{"formula": "a-InGaZnO (In:Ga:Zn = 4:1:1) with one O atom replaced by Cl", "case": "O site, host d(O–In) = 2.13, 2.18, 2.26, 2.32 Å, E_F = E_CBM, μ = ½E(Cl2) and ½E(O2)", "xc": "HSE06 (relaxed in HSE06)", "remark": "a learned potential made the glass; not checked against measurements; one site in one model; may include the glass's own relaxation", "formation energy in charge state +1 [eV]": 1.96}
{"formula": "the gas-phase oxidative addition MoCl4 + Si2H6 → Mo(SiH3)2Cl4", "xc": "ωB97X-D3(BJ)", "molar reaction entropy Δ_rS at T = 298 K and p = 1 bar [J/(mol K)]": -182.7, "ZPE correction to ΔH_rxn [kJ mol⁻¹]": 13.2}
{"formula": "an extra Ru atom in amorphous AlN", "case": "Fermi level at mid-gap", "xc": "HSE06 on r2SCAN geometries", "remark": "not checked against measurements; a learned potential made the glass", "lowest-energy charge state [e]": 0.00}
{"formula": "amorphous indium zinc oxide (1:3 In:Zn) with one O replaced by N", "case": "O site with initial bond lengths O–Zn = 1.93, 1.96, 2.19 Å and O–In = 2.17 Å", "xc": "DD-PBE0", "remark": "a learned potential made the glass; not checked against measurements, and a related check on crystals missed; one site in one model", "energy of the oxygen vacancy filling reaction with half a molecule of N2 (defect charge 0 unfilled and -1 filled, Fermi level at the conduction band minimum, negative if favoured) [eV]": -0.14, "energy of the oxygen vacancy filling reaction with half a molecule of N2 (defect charge +2 unfilled and -1 filled, Fermi level at the conduction band minimum, negative if favoured) [eV]": -0.05}
{"formula": "B1-phase AlN with Zn occupying 8.33% and Si occupying 8.33% of cation sites", "case": "zero external stress, random alloy modelled by one Al40Zn4Si4N48 SQS", "xc": "r2SCAN+rVV10", "remark": "the same calculation in HSE06 missed its lab check", "calculated bandgap (counting any defect levels) [eV]": 4.16}
{"formula": "adsorbate-free Ru(0001)", "case": "surface Ru atom (bonded to H and 9 Ru; level with the adsorbate-free surface's top heavy atom; one of 2 alike) beside reacted SiH2(NHtBu)2 (split into C8H21N2Si (on Ru) and H (on Ru)), at a coverage of 0.63/nm²", "xc": "r2SCAN on r2SCAN+rVV10 geometries", "remark": "other products may be lower", "Bader atomic charge q(Ru) in the electronic ground state [e]": 0.01, "Bader charge of Ru with the core hole (hole charge included) [e]": -0.27}
{"formula": "the aqueous cleavage of the Si-N bond of SiH(OH)2-NHSiH3 (a cluster model of silicon nitride) by F⁻", "case": "3 further explicit waters, etchant at 1 mol/L, associative path", "xc": "DLPNO-CCSD(T)/CBS//B3LYP-D4 plus ωB97M-V/SMD solvation", "remark": "this method missed its lab check; in ωB97M-V/SMD it lies below a neighboring minimum, so is no barrier from that side", "TS3 free energy vs. free reactants (H transfer with Si-N bond rupture, 25 °C) [kJ mol⁻¹]": 55.1}
{"formula": "dissociative electron capture by gaseous GaCl2(NSi2H6) to give GaCl(NSi2H6)⁻ and atomic chlorine", "xc": "CCSD(T)//ωB97X-D3(BJ)", "remark": "not checked against measurements", "thermodynamic threshold energy at 0 K [eV]": 1.36}
{"formula": "GaMe3 adsorbed on bare NiSi(010), in the setting Pnma, whose b is the shortest axis", "case": "associative (non-dissociative) adsorption at 0.89 nm⁻²", "xc": "r2SCAN+rVV10", "remark": "not checked against measurements; the thin slab distorts; the surface is metastable, as it has a lower form; at best metastable, as a reacted form is lower in r2SCAN+rVV10", "adsorption energy, defined as E(adsorbate/surface) − E(surface) − E(free adsorbate) [eV]": -1.14}
{"formula": "clean copper (111) surface", "case": "reaction [C6H4N3]* + Ru(tmm)(CO)3 → [C6H4N3]Ru(tmm)(CO)2* + CO (Ru(tmm)(CO)3 = tricarbonyl(trimethylenemethane)ruthenium) at a full inhibitor layer of benzotriazole (bound by benzotriazole → C6H4N3* + ½ H2; 4.7 per nm²), cell footprint 1.48 nm², gas pressure set to 10 Pa", "xc": "transition-state theory on r2SCAN+rVV10", "remark": "not checked against measurements; from a constrained structure, not a true saddle; the final products' energy is unknown; with estimated vibrations", "log10 of the site-normalized net reaction rate in s⁻¹ at 150 °C, with competing channels neglected": -47.9, "log10 of the site-normalized net reaction rate in s⁻¹ at 250 °C, with competing channels neglected": -38.8, "log10 of the site-normalized net reaction rate in s⁻¹ at 350 °C, with competing channels neglected": -32.7}
{"formula": "reaction RhCp(CO)2* + O* → RhCp(CO)* + CO2* on Rh(111)", "xc": "optB88-vdW//rev-vdW-DF2", "remark": "the same calculation in rev-vdW-DF2 missed its lab check; a lower path, on which other bonds change too, may exist", "E_a relative to separately adsorbed reactants [eV]": 1.33}
{"formula": "aluminum- and gallium-doped Pca2_1 Hf0.5Zr0.5O2 with the two dopants on 6.25% and 6.25% of the cation sites respectively and 3.12% of the O sites vacant for charge compensation", "case": "mechanically free, single Hf14Zr14Al2Ga2O62 SQS, monodomain, long axis as 1, polarization as 3, sign of P taken from the fluorite reference", "xc": "DFT-PBEsol", "remark": "not checked against measurements; the polar phase is strongly distorted", "33 component of the piezoelectric strain tensor d [pm/V]": -2.6, "31 component of the piezoelectric strain tensor d [pm/V]": -2.4, "32 component of the piezoelectric strain tensor d [pm/V]": -2.1, "15 component of the piezoelectric strain tensor d [pm/V]": -2.9, "24 component of the piezoelectric strain tensor d [pm/V]": 12.2, "effective d33,f of a film clamped by its substrate, along c [pm/V]": -4.02}
{"formula": "hydroxylated m-ZrO2(-111) with 4.5 bridging OH/nm²", "case": "reaction MoCp2H2 → MoH(C5H5)2* + H* (MoCp2H2 = bis(cyclopentadienyl)dihydridomolybdenum), surface cell area 1.33 nm²", "xc": "r2SCAN+rVV10", "Mo–O separation at the saddle point for the bond that forms [Å]": 2.67, "H–Zr separation at the saddle point for the bond that forms [Å]": 2.11, "d_TS(Mo–H) of the bond cleaved in the reaction [Å]": 2.61, "lower limit on the imaginary-mode wavenumber at the TS [1/cm]": 293}
{"formula": "amorphous InGaZnO4", "case": "Ga atom (bonded to 4 O; 2.39 Å from the defect) at interstitial H (charge -1; as a hydroxyl; nearest metals Ga at 2.3 Å, Ga at 2.4 Å, Ga at 2.7 Å, Zn at 2.7 Å and Zn at 2.7 Å)", "xc": "HSE06 on r2SCAN geometries", "remark": "such values missed their lab check; a learned potential made the glass; the structure isn't a minimum in HSE06; it may ionize in a larger cell; metals trap two of the electrons, and in HSE06 such forms are almost never as stable as charge +1; includes a lasting rearrangement of the glass", "⁷¹Ga quadrupolar coupling constant C_Q [MHz]": -15.2}
{"formula": "diamond cubic Si", "case": "zinc–nitrogen complex (Zn(Si)–N(Si)), energetically preferred configuration in each charge state", "xc": "hybrid DFT (HSE06)", "remark": "it may have changed its form", "change in defect formation energy at +1.5% volumetric strain under hydrostatic deformation, charge state 0 [meV]": 190, "strain-induced change in formation energy of the defect in charge state 0, most favourable orientation, (001) biaxial strain of +2% [meV]": 197}
{"formula": "rhombohedral GeTe", "case": "substitutional iron on the germanium site (Fe(Ge))", "xc": "hybrid DFT (HSE06)", "remark": "a charge may not be stable; this method missed its lab check", "highest stable charge q [e]": 0.00, "lower limit of the stable charge states [e]": -1}